Simulation summary

| formula | space group | case | functional | mean distance from Ge to its 4 nearest neighbours [Å] |
|---|---|---|---|---|
| orthorhombic GeSi | Pmma, orthorhombic | m/n superlattice, m = 2, n = 2 | PBE | 2.450 |